Calculated properties

An H atom (neighbours In at 1.75 Å (which has 4 O); nearest O at 2.49 and 2.77 Å) at an O vacancy with one H 2.7 Å away (charge -1; as H on metal; the missing O was bonded to 3 In; the metals nearest to the vacant site are Ga at 1.6 Å, In at 2.1 Å, In at 2.1 Å, In at 2.2 Å and In at 3.9 Å) in amorphous multicomponent oxide with In, Ga and Zn cations in a mole ratio of 10:1:1 was studied in HSE06 on r2SCAN geometries (remark: such values missed their lab check, which had only other elements; a learned potential made the glass; it may ionize in a larger cell; metals trap two of the electrons, and in HSE06 such forms are almost never as stable as charge +1), where its ²H NMR quadrupolar coupling parameter C_Q equals 0.057 MHz and its EFG tensor asymmetry equals 0.08.
An H atom (neighbours Zn at 1.62 Å (which has 3 O), Zn at 1.67 Å (3 O); nearest O at 2.72 and 2.77 Å) at interstitial H (charge -1; as H on metal; nearest metals Zn at 1.6 Å, Zn at 1.7 Å, In at 2.9 Å, In at 3.3 Å and Zn at 3.6 Å) in amorphous indium zinc oxide with an atomic In:Zn ratio of 2:1 was studied in HSE06 on r2SCAN geometries (remark: such values missed their lab check, which had only other elements; a learned potential made the glass; usually not the lowest form at this charge; includes a lasting rearrangement of the glass; the sign means little, as η is near 1), where its ²H NMR quadrupolar coupling parameter C_Q equals 0.051 MHz and its EFG tensor asymmetry equals 0.91.
An H atom (neighbours In at 1.89 Å (which has 5 O), In at 1.93 Å (5 O), In at 2.31 Å (5 O); nearest O at 2.53 and 2.57 Å) at an O vacancy with one H 3.7 Å away (charge +1; as H on metal; the missing O was bonded to 3 In and 1 Zn; the metals nearest to the vacant site are Zn at 1.6 Å, In at 2.1 Å, In at 2.6 Å, Zn at 3.0 Å and In at 3.0 Å) in amorphous multicomponent oxide with In, Ga and Zn cations in a mole ratio of 5:1:3 was studied in r2SCAN (remark: such values missed their lab check, which had only other elements; a learned potential made the glass), where its ²H NMR quadrupolar coupling parameter C_Q equals 0.038 MHz and its EFG tensor asymmetry equals 0.51.
An H atom (neighbours In at 1.88 Å (which has 4 O), In at 2.21 Å (5 O); nearest O at 2.50 and 2.65 Å) at an O vacancy holding two H (charge 0; as two H on metals; the missing O was bonded to 4 In; nearest metals In at 2.2 Å, In at 2.2 Å, In at 2.3 Å, In at 2.4 Å and Ga at 3.7 Å) in amorphous indium gallium oxide with an atomic In:Ga ratio of 2:1 was studied in HSE06 on r2SCAN geometries (remark: such values missed their lab check, which had only other elements; a learned potential made the glass), where its ²H NMR quadrupolar coupling parameter C_Q equals 0.036 MHz and its EFG tensor asymmetry equals 0.44.
An H atom (neighbours In at 1.84 Å (which has 5 O), In at 2.06 Å (5 O); nearest O at 2.44 and 2.75 Å) at interstitial H (charge -1; as H on metal; nearest metals In at 1.8 Å, In at 2.1 Å, In at 2.8 Å, In at 2.9 Å and In at 3.5 Å) in amorphous indium gallium oxide with an atomic In:Ga ratio of 3:1 was studied in r2SCAN (remark: such values missed their lab check, which had only other elements; a learned potential made the glass; usually not the lowest form at this charge), where its ²H NMR quadrupolar coupling parameter C_Q equals 0.053 MHz and its EFG tensor asymmetry equals 0.19.
An H atom (neighbours Ga at 1.88 Å (which has 5 O), In at 1.89 Å (5 O), Zn at 1.96 Å (4 O); nearest O at 2.33 and 2.44 Å) at interstitial H (charge -1; as H on metal; nearest metals In at 1.9 Å, Ga at 1.9 Å, Zn at 2.0 Å, Ga at 3.1 Å and Ga at 3.3 Å) in amorphous multicomponent oxide with In, Ga and Zn cations in a mole ratio of 1:3:2 was studied in r2SCAN (remark: such values missed their lab check, which had only other elements; a learned potential made the glass; usually not the lowest form at this charge), where its ²H NMR quadrupolar coupling parameter C_Q equals -0.040 MHz and its EFG tensor asymmetry equals 0.69.
Within LAK on r2SCAN geometries, an H atom (of a hydroxyl; nearest O at 0.967 and 2.48 Å; its O has Zn at 1.99 Å (which has 5 O), Zn at 2.03 Å (4 O), Zn at 2.15 Å (5 O)) at interstitial H (charge +1; as a hydroxyl; nearest metals Zn at 2.2 Å, Zn at 2.3 Å, Zn at 2.5 Å, Zn at 2.8 Å and Zn at 2.9 Å) in amorphous indium zinc oxide with an atomic In:Zn ratio of 1:5 (remark: such values missed their lab check, which had only other elements; a learned potential made the glass) is found to have a ²H NMR quadrupolar coupling parameter C_Q of 0.307 MHz and an EFG tensor asymmetry of 0.02.
Within r2SCAN, an H atom (of a hydroxyl; nearest O at 1.003 and 1.65 Å; its O has Ga at 1.91 Å (which has 5 O), Ga at 2.07 Å (5 O), In at 2.31 Å (6 O)) at interstitial H (charge +1; as a hydroxyl; nearest metals Ga at 2.3 Å, Ga at 2.5 Å, Ga at 2.6 Å, In at 2.8 Å and In at 2.9 Å) in amorphous indium gallium oxide with an atomic In:Ga ratio of 1:2 (remark: such values missed their lab check, which had only other elements; a learned potential made the glass) is found to have a ²H NMR quadrupolar coupling parameter C_Q of 0.181 MHz and an EFG tensor asymmetry of 0.02.
An H atom (neighbours Ga at 1.64 Å (which has 3 O), In at 2.11 Å (5 O); nearest O at 2.73 and 2.76 Å) at an O vacancy holding two H (charge 0; as two H on metals; the missing O was bonded to 3 In and 1 Ga; nearest metals Ga at 1.9 Å, In at 2.3 Å, In at 2.4 Å, In at 2.8 Å and Zn at 3.3 Å) in amorphous InGaZnO4 of low density (5.53 g/cm³) was studied in r2SCAN (remark: such values missed their lab check, which had only other elements; a learned potential made the glass; includes a lasting rearrangement of the glass), where its ²H NMR quadrupolar coupling parameter C_Q equals 0.062 MHz and its EFG tensor asymmetry equals 0.31.
An H atom (of a hydroxyl; nearest O at 1.031 and 1.48 Å; its O has Zn at 1.92 Å (which has 4 O), Zn at 2.02 Å (4 O), In at 2.34 Å (6 O)) at interstitial H (charge +1; as a hydroxyl; nearest metals Zn at 2.3 Å, Zn at 2.4 Å, Zn at 2.5 Å, In at 2.6 Å and Zn at 2.7 Å) in amorphous indium zinc oxide with an atomic In:Zn ratio of 1:2 was studied in r2SCAN (remark: such values missed their lab check, which had only other elements; a learned potential made the glass; includes a lasting rearrangement of the glass), where its ²H NMR quadrupolar coupling parameter C_Q equals 0.129 MHz and its EFG tensor asymmetry equals 0.03.
Within HSE06 on r2SCAN geometries, an H atom (of a hydroxyl; nearest O at 0.969 and 1.97 Å; its O has Ga at 1.94 Å (which has 5 O), Ga at 1.95 Å (5 O)) at interstitial H (charge +1; as a hydroxyl; nearest metals Ga at 2.5 Å, Ga at 2.6 Å, Ga at 2.6 Å, Ga at 3.1 Å and Ga at 3.2 Å) in amorphous multicomponent oxide with In, Ga and Zn cations in a mole ratio of 1:4:1 (remark: such values missed their lab check, which had only other elements; a learned potential made the glass) is found to have a ²H NMR quadrupolar coupling parameter C_Q of 0.282 MHz and an EFG tensor asymmetry of 0.03.
An H atom (neighbours Ga at 1.59 Å (which has 3 O); nearest O at 2.59 and 2.69 Å) at an O vacancy holding one H (charge +1; as H on metal; the missing O was bonded to 4 Ga; nearest metals Ga at 1.9 Å, Ga at 2.2 Å, Ga at 2.3 Å, Ga at 2.5 Å and Ga at 3.3 Å) in amorphous In-Ga oxide (In:Ga = 1:5) was studied in r2SCAN (remark: such values missed their lab check, which had only other elements; a learned potential made the glass), where its ²H NMR quadrupolar coupling parameter C_Q equals 0.073 MHz and its EFG tensor asymmetry equals 0.10.
Within r2SCAN, an H atom (neighbours Zn at 1.68 Å (which has 4 O), In at 1.79 Å (4 O); nearest O at 2.44 and 2.48 Å) at an O vacancy holding one H (charge +1; as H on metal; the missing O was bonded to 2 In and 2 Zn; nearest metals Zn at 1.5 Å, In at 2.2 Å, In at 2.3 Å, Zn at 2.3 Å and Zn at 3.4 Å) in amorphous In-Ga-Zn oxide (In:Ga:Zn = 3:1:1) (remark: such values missed their lab check, which had only other elements; a learned potential made the glass) is found to have a ²H NMR quadrupolar coupling parameter C_Q of 0.051 MHz and an EFG tensor asymmetry of 0.66.
An H atom (of a hydroxyl; nearest O at 0.985 and 1.76 Å; its O has Ga at 1.87 Å (which has 4 O), Zn at 2.10 Å (5 O)) at interstitial H (charge +1; as a hydroxyl; nearest metals Ga at 2.4 Å, Ga at 2.8 Å, Ga at 2.8 Å, Zn at 2.8 Å and Ga at 2.9 Å) in amorphous multicomponent oxide with In, Ga and Zn cations in a mole ratio of 1:2:1 was studied in HSE06 on r2SCAN geometries (remark: such values missed their lab check, which had only other elements; a learned potential made the glass; includes a lasting rearrangement of the glass), where its ²H NMR quadrupolar coupling parameter C_Q equals 0.232 MHz and its EFG tensor asymmetry equals 0.05.
An H atom (neighbours Zn at 1.65 Å (which has 3 O), Zn at 1.89 Å (4 O); nearest O at 2.49 and 2.59 Å) at an O vacancy with one H 2.1 Å away (charge -1; as H on metal; the missing O was bonded to 1 Ga and 2 Zn; the metals nearest to the vacant site are Ga at 1.5 Å, Zn at 1.6 Å, Zn at 1.9 Å, Ga at 3.3 Å and Zn at 3.4 Å) in amorphous multicomponent oxide with In, Ga and Zn cations in a mole ratio of 1:1:4 was studied in LAK on r2SCAN geometries (remark: such values missed their lab check, which had only other elements; a learned potential made the glass; it may ionize in a larger cell; metals trap two of the electrons, and in HSE06 such forms are almost never as stable as charge +1), where its ²H NMR quadrupolar coupling parameter C_Q equals 0.044 MHz and its EFG tensor asymmetry equals 0.56.
An H atom (of a hydroxyl; nearest O at 0.982 and 1.80 Å; its O has In at 2.08 Å (which has 6 O), In at 2.29 Å (6 O), In at 2.51 Å (7 O)) at interstitial H (charge +1; as a hydroxyl; nearest metals Zn at 2.5 Å, In at 2.5 Å, Ga at 2.7 Å, In at 2.7 Å and In at 2.9 Å) in amorphous multicomponent oxide with In, Ga and Zn cations in a mole ratio of 2:1:1 was studied in r2SCAN (remark: such values missed their lab check, which had only other elements; a learned potential made the glass; includes a lasting rearrangement of the glass), where its ²H NMR quadrupolar coupling parameter C_Q equals 0.238 MHz and its EFG tensor asymmetry equals 0.08.
An H atom (neighbours Ga at 1.69 Å (which has 3 O), Ga at 1.81 Å (4 O); nearest O at 2.74 and 2.77 Å) at an O vacancy holding one H (charge +1; as H on metal; the missing O was bonded to 3 Ga; nearest metals Ga at 1.8 Å, Ga at 1.9 Å, Ga at 2.8 Å, Ga at 3.5 Å and Ga at 3.7 Å) in amorphous gallium zinc oxide with an atomic Ga:Zn ratio of 2:1 was studied in r2SCAN (remark: such values missed their lab check, which had only other elements; a learned potential made the glass; includes a lasting rearrangement of the glass), where its ²H NMR quadrupolar coupling parameter C_Q equals 0.087 MHz and its EFG tensor asymmetry equals 0.02.
Within LAK on r2SCAN geometries, an H atom (neighbours Zn at 1.61 Å (which has 3 O), Zn at 1.76 Å (3 O); nearest O at 2.71 and 2.79 Å) at an O vacancy holding two H (charge 0; as two H on metals; the missing O was bonded to 1 In and 2 Zn; nearest metals Zn at 1.9 Å, In at 2.1 Å, Zn at 2.1 Å, Zn at 2.8 Å and Zn at 3.0 Å) in amorphous multicomponent oxide with In, Ga and Zn cations in a mole ratio of 5:1:6 (remark: such values missed their lab check, which had only other elements; a learned potential made the glass; includes a lasting rearrangement of the glass) is found to have a ²H NMR quadrupolar coupling parameter C_Q of 0.086 MHz and an EFG tensor asymmetry of 0.09.
Within LAK on r2SCAN geometries, an H atom (neighbours Zn at 1.74 Å (which has 4 O), Zn at 1.76 Å (4 O); nearest O at 2.64 and 2.65 Å) at an O vacancy with one H 2.3 Å away (charge -1; as H on metal; the missing O was bonded to 2 Ga and 1 Zn; the metals nearest to the vacant site are Ga at 1.6 Å, Ga at 1.8 Å, Zn at 2.5 Å, Zn at 2.9 Å and Zn at 3.3 Å) in amorphous gallium zinc oxide with an atomic Ga:Zn ratio of 1:5 (remark: such values missed their lab check, which had only other elements; a learned potential made the glass; metals trap two of the electrons, and in HSE06 such forms are almost never as stable as charge +1) is found to have a ²H NMR quadrupolar coupling parameter C_Q of 0.062 MHz and an EFG tensor asymmetry of 0.07.
An H atom (neighbours Zn at 1.57 Å (which has 3 O), Zn at 1.85 Å (3 O); nearest O at 2.46 and 2.49 Å) at interstitial H (charge -1; as H on metal; nearest metals Zn at 1.6 Å, Zn at 1.8 Å, Ga at 2.5 Å, Zn at 3.1 Å and In at 3.2 Å) in amorphous multicomponent oxide with In, Ga and Zn cations in a mole ratio of 1:3:6 was studied in HSE06 on r2SCAN geometries (remark: such values missed their lab check, which had only other elements; a learned potential made the glass; usually not the lowest form at this charge), where its ²H NMR quadrupolar coupling parameter C_Q equals 0.067 MHz and its EFG tensor asymmetry equals 0.37.
Within LAK on r2SCAN geometries, an H atom (neighbours In at 1.88 Å (which has 5 O), In at 1.94 Å (4 O); nearest O at 2.53 and 2.71 Å) at an O vacancy holding two H (charge +2; as one H on metal and a hydroxyl; the missing O was bonded to 2 In and 1 Ga; nearest metals In at 2.0 Å, In at 2.1 Å, Ga at 2.8 Å, Ga at 3.0 Å and Ga at 3.4 Å) in amorphous multicomponent oxide with In, Ga and Zn cations in a mole ratio of 3:2:1 (remark: such values missed their lab check, which had only other elements; a learned potential made the glass) is found to have a ²H NMR quadrupolar coupling parameter C_Q of 0.062 MHz and an EFG tensor asymmetry of 0.23.
Within r2SCAN, an H atom (of a hydroxyl; nearest O at 1.010 and 1.53 Å; its O has In at 2.07 Å (which has 5 O), In at 2.30 Å (6 O), In at 2.47 Å (6 O)) at interstitial H (charge +1; as a hydroxyl; nearest metals In at 2.6 Å, Zn at 2.6 Å, In at 2.6 Å, In at 2.7 Å and In at 3.2 Å) in amorphous In-Zn oxide (In:Zn = 1:1) (remark: such values missed their lab check, which had only other elements; a learned potential made the glass) is found to have a ²H NMR quadrupolar coupling parameter C_Q of 0.165 MHz and an EFG tensor asymmetry of 0.10.
An H atom (of a hydroxyl; nearest O at 1.005 and 1.72 Å; its O has Ga at 1.94 Å (which has 4 O), Zn at 2.04 Å (4 O), Zn at 2.18 Å (2 O)) at interstitial H (charge -1; as a hydroxyl; nearest metals Ga at 2.5 Å, Zn at 2.6 Å, Zn at 2.7 Å, Zn at 2.8 Å and Ga at 2.8 Å) in amorphous gallium zinc oxide with an atomic Ga:Zn ratio of 1:2 was studied in r2SCAN (remark: such values missed their lab check, which had only other elements; a learned potential made the glass; metals trap two of the electrons, and in HSE06 such forms are almost never as stable as charge +1), where its ²H NMR quadrupolar coupling parameter C_Q equals 0.185 MHz and its EFG tensor asymmetry equals 0.04.
An H atom (of a hydroxyl; nearest O at 0.982 and 1.69 Å; its O has In at 2.11 Å (which has 6 O), In at 2.25 Å (5 O), In at 2.26 Å (6 O)) at interstitial H (charge -1; as a hydroxyl; nearest metals Zn at 2.2 Å, In at 2.3 Å, In at 2.6 Å, In at 2.8 Å and In at 3.4 Å) in amorphous In-Zn oxide (In:Zn = 5:1) was studied in HSE06 on r2SCAN geometries (remark: such values missed their lab check, which had only other elements; a learned potential made the glass; it may ionize in a larger cell; metals trap two of the electrons, and in HSE06 such forms are almost never as stable as charge +1), where its ²H NMR quadrupolar coupling parameter C_Q equals 0.238 MHz and its EFG tensor asymmetry equals 0.04.